crystal	space group	system	theory	remark	result
amorphous TiO2 with 4.1×10¹⁴ OH/cm²	-	tetrakis(dimethylamido)hafnium adsorbed on a full inhibitor layer of pyridine (bound by pyridine + H* → C5H6N*; 1.4 per nm²), in-plane cell area 1.46 nm²	optB88-vdW//r²SCAN+rVV10	not checked against measurements; one patch of a glass that a learned potential made; the reference layer relaxed to a lower form	molecular adsorption energy (negative if bound) -1.90 eV
aqueous In(OH)2(H2O)-AsH2 + HF reaction (In–As cleavage, InAs cluster model)	-	1 M etchant, 3 more waters treated explicitly, bond from the metal to the incoming group forms first	DLPNO-CCSD(T)/CBS//B3LYP-D4 plus ωB97M-V/SMD solvation	this method missed its lab check; the change with temperature is unreliable; the metal has fewer neighbors than in many solids, so may react far more easily than its film; the metal may hold too few waters; ωB97M-V's barriers on metals are below measured ones	log10 of the Eyring rate per bond in s⁻¹ (80 °C, 1 mol/L of etchant) -2.7
Al2O3	R-3c, rhombohedral	corundum prototype, shear system (0001)[-1100], all other strains free to relax	HSE06 on r²SCAN geometries	past the first instability in r2SCAN; on a coarse k-mesh that may miss the band edges	band gap (at r2SCAN's highest stress) 6.93 eV
two H sitting in one O vacancy of amorphous In-Ga oxide having In:Ga = 3:1	-	mean value over the sites	HSE06 (relaxed in HSE06) + transition-state theory with r²SCAN prefactors	a learned potential made the glass; not checked against measurements; only 4 of 8 sites gave a value; a larger cell would probably lower r2SCAN's barrier at most sites	log10 of the lowest-barrier hop's rate per second (charge 0, from two H on metals to H2, at 100 °C) -2.3; log10 of the lowest-barrier hop's rate per second (charge 0, from two H on metals to H2, at 250 °C) 2.2; log10 of the lowest-barrier hop's rate per second (charge 0, from two H on metals to H2, at 400 °C) 4.7
reactant-side complex on the gas-phase potential energy surface for MoOF4 + SiH3OSiOSiH3 → MoO(SiF(OSiH3)2)F3	-	singlet; second reactant: a molecular model of a twofold Si, which is a silylene; surface modeled: silica	ωB97X-D3(BJ)	-	Mo-F distance (bond that the reaction breaks) 1.89 Å; Mo-F Mayer bond order (bond that the reaction breaks) 0.76; Mo-Si distance (bond that the reaction forms) 3.36 Å; Mo-Si Mayer bond order (bond that the reaction forms) 0.03; Si-F distance (bond that the reaction forms) 2.48 Å; Si-F Mayer bond order (bond that the reaction forms) 0.10
O-precovered Ru(0001) (0.25 ML, hcp sites, 2×2)	-	C atom (bonded to 4 C) of intact adsorbed tBuCOOH, surface coverage 0.99 nm⁻²	r²SCAN+rVV10	-	shortest bond length C-C 1.51 Å; longest bond length C-C 1.54 Å; height above the adsorbate-free surface's top heavy atom 3.2 Å
a-InGaZnO (In:Ga:Zn = 3:1:1)	-	In atom (bonded to 5 O; 3.62 Å from the defect) at an O vacancy holding one H (charge -1; as H on metal; the missing O was bonded to 3 In; nearest metals In at 1.8 Å, In at 2.0 Å, In at 2.5 Å, Zn at 2.6 Å and In at 3.6 Å)	HSE06 on r²SCAN geometries	such values missed their lab check, which had only other elements; a learned potential made the glass; metals trap two of the electrons, and in HSE06 such forms are almost never as stable as charge +1	quadrupole coupling C_Q of ¹¹⁵In -323 MHz
bare Cu(111) surface relative to amorphous HfO2 with 6.7 OH nm⁻²	-	initial uptake of (cyclopentadienyl)tris(dimethylamido)hafnium after the inhibitor butylphosphonic acid (100 Pa; a layer with a one-molecule gap in each cell wherever it stays), precursor gas at 10 Pa	transition-state theory on r²SCAN+rVV10 (no better than guessing on published processes)	this method missed its lab check on sticking probabilities; first steps on ideal surfaces, not a film's selectivity; one patch of a glass that a learned potential made; this approach missed its lab check on selectivity; uptake on Cu(111) is rough; uptake on HfO2 is rough	log10 of the uptake rate on Cu(111) over that on HfO2 (150 °C) -19.5; log10 of the uptake rate on Cu(111) over that on HfO2 (250 °C) -15.6; log10 of the uptake rate on Cu(111) over that on HfO2 (350 °C) -12.3
gas-phase dissociation Al(O)Me → AlO + CH3	-	-	PBE0-D3(BJ)//ωB97X-D3(BJ)	not checked against measurements	bond dissociation energy at 0 K 3.00 eV
isolated system of one neutral scandium atom and one neutral arsenic atom	-	pair energy minus the sum of the isolated-atom energies, lowest state found	scalar-relativistic CCSD(T)	not checked against measurements	interaction energy (0.6 Å apart) 678.5 eV; interaction energy (0.7 Å apart) 410.9 eV; interaction energy (0.8 Å apart) 263.5 eV; interaction energy (0.9 Å apart) 171.9 eV; interaction energy (1 Å apart) 112.0 eV; interaction energy (1.1 Å apart) 72.83 eV
isolated system of one neutral silicon atom and one neutral bromine atom	-	pair energy minus the sum of the isolated-atom energies, lowest state found	scalar-relativistic MP2	not checked against measurements	interaction energy (1.1 Å apart) 62.85 eV; interaction energy (1.2 Å apart) 41.42 eV; interaction energy (1.3 Å apart) 26.24 eV; interaction energy (1.4 Å apart) 15.70 eV; interaction energy (1.5 Å apart) 8.539 eV; interaction energy (1.6 Å apart) 3.760 eV
H-terminated Si(001)-(2×1) with one subsurface C atom directly below the reaction site	-	reaction SiH4(g) + H* → SiH3* + H2(g) (exchange with a surface group; the molecule's Si atom gives one of its own H atoms to the leaving group, and takes the surface's) at a surface Si atom, in-plane supercell area 2.36 nm²	ωB97M-V//r²SCAN+rVV10	not checked against measurements	adsorption energy before reaction (negative if bound) -0.28 eV; reaction energy (from the separated reactants to the separated products) -0.06 eV; reaction energy (from the separated reactants to the adsorbed products, before desorption) -0.12 eV; desorption energy of the gaseous product 0.06 eV
tetragonal P42/nmc phase of HfO2 with 6.25% of its cations replaced by Al, one adjacent cation plane after another along the c axis of the polar phase, and 1.56% of its O atoms removed for charge neutrality	-	Hf30Al2O63 periodic cell, no epitaxial constraint, relaxed lattice	HSE06 on r²SCAN+rVV10 geometries	not checked against measurements; the tetragonal cell is distorted, and is tetragonal only on average	calculated band gap (counting any defect levels) 6.0 eV
gas-phase dissociation PMe2Ph → PMePh + CH3	-	-	r²SCAN-D4//ωB97X-D3(BJ)	not checked against measurements	bond dissociation energy at 0 K 2.64 eV
clean RuAl(110)	-	surface Ru atom (bonded to 6 Al and 4 Ru, and to Si of the adsorbate; level with the adsorbate-free surface's top heavy atom) beside reacted SiI4 (split into ISi (on Ru) and 3 × I (on Ru)), surface coverage 1.00 nm⁻²	r²SCAN+rVV10	other products may be lower	shortest bond length Ru-Al 2.54 Å; longest bond length Ru-Al 2.60 Å; shortest bond length Ru-Ru 2.96 Å; longest bond length Ru-Ru 3.04 Å; bond length Ru-Si (to the adsorbate) 2.21 Å
scandium-doped wurtzite GaN (50% of cation sites)	-	(0001) film, equibiaxial strain -2%, one SQS realization (Ga24Sc24N48), single polarization domain	r²SCAN+rVV10	-	clamped-ion piezoelectric constant e33 -0.93 C/m²; internal-strain part of the piezoelectric constant e33 2.72 C/m²; clamped-ion elastic constant C33 335 GPa
a Si dangling bond (backed by one Ge, one O and one Si) near the interface of HfO2/SiO2 on Si0.75Ge0.25(001) strained to Si	-	0.6 Å into the Si0.75Ge0.25 from interface 1, the upper (001) face of Si0.75Ge0.25 against SiO2	HSE06	one site in one model; this method failed its lab check on Si and SiC	transition level above valence band of Si0.75Ge0.25 (+1/0) 0.27 eV; transition level below conduction band of Si0.75Ge0.25 (+1/0) 0.64 eV; transition level above valence band of amorphous SiO2 (+1/0) 4.49 eV; transition level below conduction band of amorphous SiO2 (+1/0) 2.99 eV; transition level above valence band of amorphous HfO2 (+1/0) 3.72 eV; transition level below conduction band of amorphous HfO2 (+1/0) 1.83 eV
rhombohedral Ni3Se2	R32	r2SCAN structure	PBEsol + Boltzmann transport with a constant mean free path	the same calculation in r2SCAN missed its lab check	ordinary weak-field Hall coefficient at 295 K (negative if electron-like) (field along a) -0.944 ×10⁻¹⁰ m³/C; ordinary weak-field Hall coefficient at 295 K (negative if electron-like) (field along c) -1.23 ×10⁻¹⁰ m³/C; ordinary weak-field Hall coefficient at 295 K (negative if electron-like) (averaged over directions) -1.04 ×10⁻¹⁰ m³/C
pristine W(110)	-	reaction [C2H5O]* + HfCp2Me2 → Me* + [C2H5O]Hf(C5H5)2Me (HfCp2Me2 = bis(cyclopentadienyl)dimethylhafnium) at a full inhibitor layer of ethanol (bound by EtOH → C2H5O* + ½ H2; 6.7 per nm²), lateral cell area 1.48 nm², under 10 Pa of gas	transition-state theory on r²SCAN+rVV10	not checked against measurements; a higher saddle may lie on the way; an inhibitor lifts off the surface, over an unknown barrier; from a constrained structure, not a true saddle; includes a rearrangement of the surface; the separated products may be too high; the top may be a constrained point on the way into the layer; with estimated vibrations	log10 of the net rate per site in s⁻¹, ignoring competing reactions (150 °C) -27.8; log10 of the net rate per site in s⁻¹, ignoring competing reactions (250 °C) -23.2; log10 of the net rate per site in s⁻¹, ignoring competing reactions (350 °C) -20.1
a free-standing (001) film of 5 cation layers cut from monoclinic (P21/c) ZrO2	-	bare	PBEsol on r²SCAN+rVV10 geometries	not checked against measurements	surface energy (mean of both faces) 1.5 J/m2; energy relative to the bulk monoclinic (P21/c) phase 516.3 meV per cation; magnitude of the difference between its faces' vacuum levels 0.02 eV
amorphous InGaZnO4 (cooled at 3 K/ps)	-	O atom (bonded to 1 In and 3 Zn; 2.96 Å from the defect) at an O vacancy (charge 0; the missing O was bonded to 3 In; nearest metals In at 1.9 Å, In at 2.0 Å, In at 2.1 Å, Zn at 2.9 Å and Ga at 3.4 Å)	r2SCAN	not checked against measurements; a learned potential made the glass; with the core hole its sign may differ	initial-state O 1s binding-energy shift (relative to its element's mean in the defect-free film) 0.10 eV; initial-state O 1s binding-energy shift (relative to the same atom without the defect) 0.43 eV
amorphous Ga-Zn oxide (Ga:Zn = 1:2)	-	Ga atom (bonded to 4 O; 2.80 Å from the defect) at interstitial H (charge +1; as a hydroxyl; nearest metals Ga at 2.4 Å, Zn at 2.5 Å, Zn at 2.6 Å, Ga at 2.8 Å and Zn at 3.1 Å)	r2SCAN	not checked against measurements; a learned potential made the glass; without the cell's charged background, about 0.2 eV higher per unit of positive charge; with the core hole its sign may differ	initial-state Ga 1s binding-energy shift (relative to its element's mean in the defect-free film) 0.16 eV; initial-state Ga 1s binding-energy shift (relative to the same atom without the defect) 0.10 eV
amorphous WO3 surface bearing 4.1 OH groups per square nanometer, a model of the native oxide on W metal	-	bis(ethylcyclopentadienyl)ruthenium adsorbed on a full inhibitor layer of acetic acid (bound by AcOH + OH* → C2H3O2* + H2O; 3.4 per nm²), less one molecule per cell,, lateral cell area 1.46 nm², under 10 Pa of gas	transition-state theory on rev-vdW-DF2//r²SCAN+rVV10	not checked against measurements; its electronic state is in doubt; one patch of a glass that a learned potential made; with estimated vibrations	log10 of the equilibrium fractional coverage by the intact molecule, ignoring reactions (250 °C) -6.7
polar orthorhombic (Pca21) ZrO2 with Al on 3.12% of the cation sites and Ta on 3.12% of the cation sites	-	stress-free, one quasi-random Zr30AlTaO64 cell, lowest unconstrained path found for polarization reversal in 32 formula units	r²SCAN+rVV10	-	volume per cation site (at the transition state) 33.78 Å³; calculated band gap (at the transition state) 4.4 eV
the reaction hfac* + HI* → Hhfac* + I* on Rh(111)	-	Hhfac: hexafluoroacetylacetone (enol), hfac: hexafluoroacetylacetonate	harmonic transition-state theory on optB88-vdW//rev-vdW-DF2	the same calculation in rev-vdW-DF2 missed its lab check on barriers	log10 of the backward rate constant in s⁻¹ (300 °C, per site at unit coverages) -1.2
the reaction BO* → B* + O* on Ni/Si-terminated NiSi(111)	-	-	optB88-vdW//rev-vdW-DF2	not checked against measurements	reaction energy (each species adsorbed separately) 0.00 eV
2H-WS2	P63/mmc, hexagonal	Hf_W, under the most favourable growth conditions for the dopant, Δμ_Hf = -2.67 eV and Δμ_W = 0 eV relative to the elemental phases	r²SCAN+rVV10 with HSE06 band edges	not checked against measurements	formation energy with Fermi level at valence band top (charge 0) 1.68 eV; formation energy with Fermi level at valence band top (charge -1) 2.03 eV; formation energy with Fermi level at valence band top (charge -2) 2.85 eV; formation energy with Fermi level in mid gap 1.24 eV
gaseous Mo(PMe3)2	-	name: bis(trimethylphosphine)molybdenum	binary-encounter-Bethe (BEB) theory on Hartree-Fock orbitals with an ωB97M-V threshold	not checked against measurements; Hartree-Fock's electronic state may differ from DFT's	total electron-impact ionization cross section at 8 eV 4.05 Å²; total electron-impact ionization cross section at 10 eV 5.76 Å²; total electron-impact ionization cross section at 12 eV 7.60 Å²; total electron-impact ionization cross section at 15 eV 10.6 Å²; total electron-impact ionization cross section at 20 eV 16.9 Å²; total electron-impact ionization cross section at 30 eV 25.6 Å²
OH-covered Cu2O(100) (5.6 bridging OH per nm²), a model for native Cu oxide	-	reaction OH* + EtOH → OEt* + H2O (EtOH = ethanol), in-plane cell area 1.43 nm²	rev-vdW-DF2//r²SCAN+rVV10	not checked against measurements	reaction energy (from the separated reactants to the adsorbed products) -0.52 eV; reaction energy (from the separated reactants to the separated products) -0.14 eV; desorption energy of the gaseous product 0.38 eV
AbC CbA-stacked bilayer HfS2 with antiparallel layer orientation	-	stacking written from the bottom layer up, anion sites capitalized	HSE06-D3(BJ) on r²SCAN+rVV10 geometries	not checked against measurements; sensitive to the layer spacing, which this method didn't relax	energy relative to AbC AcB stacking 95.82 meV per unit cell
gas-phase reaction Hf(CH3O)(MeCp)2(CH3) + B(OH)(OSiH3)2 → Hf(OB(OSiH3)2)(CH3O)(MeCp)(CH3) + MeCpH	-	second reactant: a molecular model of boron's hydroxyl; surface modeled: silica; MeCpH: 1-methylcyclopentadiene	PBE0-D3(BJ)//ωB97X-D3(BJ)	not checked against measurements	reaction enthalpy at 298 K -13.6 kJ/mol
SiH4 adsorbed on monolayer MoS2 (freestanding)	-	undissociated, 0.72 molecules/nm²	r²SCAN+rVV10	-	net Bader charge on the adsorbate 0.00 e; vacuum level shift on adsorption 0.00 eV